## otherwise H-saturated Si(001)(2×1) containing rebonded SB steps, reaction SiH3CH3(g) → SiH2CH3* + H* (dissociative adsorption; SiH2CH3 goes to the Ge atom and H to the Si atom) at two neighbouring rebonded atoms at a step's foot (bare Si and bare Ge), 4.73 nm² cell
transition-state theory on r2SCAN+rVV10 results
remark: this method missed its lab check on barriers
log10 of the rate constant in s⁻¹ from the adsorbed state at 800 °C: 11.4
log10 of the rate constant in s⁻¹ from the adsorbed state at 1000 °C: 11.6

## otherwise clean (2×1)-Si(001) with a lone P atom right below the active site, reaction SiH2Cl* → SiH2* + Cl* (decomposition of an adsorbed fragment; the group's Cl moves to a surface Si atom that is three or more bonds from its site, and its Si atom bonds to a surface Si atom that is two bonds from its site) at the two atoms of one dimer (Si-SiH2Cl and Si-Cl), 2.36 nm² cell
transition-state theory on rev-vdW-DF2//r2SCAN+rVV10 results
remark: r2SCAN+rVV10 missed its lab check on barriers; a state with two lone dangling bonds may have a lower, spin-polarized form
log k (base 10, s⁻¹), 400 °C: 9.1
log k (base 10, s⁻¹), 600 °C: 9.8
log k (base 10, s⁻¹), 800 °C: 10.2
log k (base 10, s⁻¹), 1000 °C: 10.5

## hydroxylated α-cristobalite SiO<sub>2</sub>(101) with 4.9 single silanols per nm², reaction O-H* + SiMe3(NC4H8) → O-SiMe2(NC4H8)* + CH4 (first ligand exchange), 1.63 nm² cell
transition-state theory on ωB97M-V//r2SCAN+rVV10 results
remark: r2SCAN+rVV10 missed its lab check on barriers
log10 of the rate constant in s⁻¹ from the adsorbed state at 100 °C: -13.8
log10 of the rate constant in s⁻¹ from the adsorbed state at 200 °C: -8.4
log10 of the rate constant in s⁻¹ from the adsorbed state at 300 °C: -5.0
log10 of the rate constant in s⁻¹ from the adsorbed state at 400 °C: -2.5

## clean Si(001)-(2×1) surface, reaction AsH3(g) → AsH2* + H* (dissociative adsorption; AsH2 goes to the Si atom and H to the C atom) at the two atoms of one dimer (bare Si and bare C), 2.36 nm² cell
transition-state theory on HSE06-D3(BJ)//r2SCAN+rVV10 results
remark: r2SCAN+rVV10 missed its lab check on barriers
log10 of the rate constant in s⁻¹ from the adsorbed state at 800 °C: 9.8
log10 of the rate constant in s⁻¹ from the adsorbed state at 1000 °C: 10.2

## OH-covered wurtzite ZnO(0001) with 5.6 bridging OH groups per nm², reaction O-H* + O-GaMe2* → (O)2GaMe* + CH4 (later ligand exchange; following O-H* + GaMe3 → O-GaMe2* + CH4; the grafted Ga is bonded to one O and one OH of the surface), 1.08 nm² cell
transition-state theory on r2SCAN+rVV10 results
remark: this method missed its lab check on barriers; may be largely strain; the polar slab has an unscreened field
log10 of the rate constant in s⁻¹ from an intermediate at 100 °C: -1.1
log10 of the rate constant in s⁻¹ from an intermediate at 200 °C: 1.7
log10 of the rate constant in s⁻¹ from an intermediate at 300 °C: 3.6
log10 of the rate constant in s⁻¹ from an intermediate at 400 °C: 4.8

## unpassivated β-Ga<sub>2</sub>O<sub>3</sub>(010), reaction HfCl4 → HfCl3* + Cl* (dissociative adsorption), 1.37 nm² cell
transition-state theory on RPBE//r2SCAN+rVV10 results
remark: r2SCAN+rVV10 missed its lab check on barriers
log10 of the rate constant in s⁻¹ from the adsorbed state at 100 °C: 10.6
log10 of the rate constant in s⁻¹ from the adsorbed state at 200 °C: 11.0
log10 of the rate constant in s⁻¹ from the adsorbed state at 300 °C: 11.2
log10 of the rate constant in s⁻¹ from the adsorbed state at 400 °C: 11.4

## otherwise H-covered Ge(110), reaction Br* + H* → HBr(g) (recombinative desorption) at two bonded surface atoms (Ge-Br and Sn-H), 1.36 nm² cell
transition-state theory on HSE06-D3(BJ)//r2SCAN+rVV10 with a CCSD(T) cluster correction results
remark: r2SCAN+rVV10 missed its lab check on barriers; the products lie above the transition state
log k (base 10, s⁻¹), 300 °C: -3.3
log k (base 10, s⁻¹), 400 °C: -0.9
log k (base 10, s⁻¹), 500 °C: 0.9

## Si(111) with each surface Si atom capped by one hydrogen atom, reaction Si-H* + MgCp2 → Si-Mg(C5H5)* + CpH (ligand exchange on a hydrogen-ended surface), 1.15 nm² cell
transition-state theory on rev-vdW-DF2//r2SCAN+rVV10 results
remark: not checked against measurements
log10 of the rate constant (s⁻¹) for reaction from the adsorbed state at 100 °C: -5.0
log10 of the rate constant (s⁻¹) for reaction from the adsorbed state at 200 °C: -1.2
log10 of the rate constant (s⁻¹) for reaction from the adsorbed state at 300 °C: 1.3
log10 of the rate constant (s⁻¹) for reaction from the adsorbed state at 400 °C: 3.0

## otherwise unpassivated GaN(10-10) surface, reaction CH3* + H* → CH4(g) (recombinative desorption) at two bonded surface atoms (Al-CH3 and N-H), 1.32 nm² cell
transition-state theory on r2SCAN+rVV10 results
remark: this method missed its lab check on barriers
log k (base 10, s⁻¹), 700 °C: 3.7
log k (base 10, s⁻¹), 900 °C: 5.3
log k (base 10, s⁻¹), 1100 °C: 6.4

## hydroxylated anatase-phase TiO<sub>2</sub>(001) at a terminal OH density of 4.7 nm⁻², etch step *Ti + *OH + HF(g) + HF(g) → *Ti-F + HF(g) + H2O(g) (HF turning OH into H2O, with a second HF as the proton's relay), 1.28 nm² cell
transition-state theory on rev-vdW-DF2//r2SCAN+rVV10 results
remark: not checked against measurements; the products lie above the transition state
log10 of the rate constant (s⁻¹) from the adsorbed state at 25 °C: 5.3
log10 of the rate constant (s⁻¹) from the adsorbed state at 250 °C: 8.0
log10 of the rate constant (s⁻¹) from the adsorbed state at 600 °C: 9.4

## clean Si0.75Ge0.25(001)-2×1, strained to the lattice of Si (−1.0%), reaction As (adatom) + Si (top layer) → As (top layer) + Si (adatom) (an adatom's exchange into the top layer), 2.36 nm² cell
transition-state theory on rev-vdW-DF2//r2SCAN+rVV10 results
remark: not checked against measurements; a bare dimer is flat rather than buckled in some state; one random arrangement of the alloy
log k (base 10, s⁻¹), 400 °C: 4.3
log k (base 10, s⁻¹), 600 °C: 6.3
log k (base 10, s⁻¹), 800 °C: 7.6
log k (base 10, s⁻¹), 1000 °C: 8.5

## hydrogen-terminated Si(001)-2×1 surface, reaction H* + H* → H2(g) (recombinative desorption) at the two atoms of one dimer (Si-H and Sn-H), 2.36 nm² cell
transition-state theory on r2SCAN+rVV10 results
remark: this method missed its lab check on barriers; a higher saddle may lie on the way; the surface rearranged as it relaxed
log k (base 10, s⁻¹), 400 °C: -0.2
log k (base 10, s⁻¹), 600 °C: 3.0
log k (base 10, s⁻¹), 800 °C: 4.9
log k (base 10, s⁻¹), 1000 °C: 6.3